DFT results

According to r2SCAN, Li4Be2SnGe (space group P-4m2) has a ΔE<sub>mix</sub> vs. F-43m Li<sub>2</sub>BeSn and F-43m Li<sub>2</sub>BeGe of 12.61 meV/atom.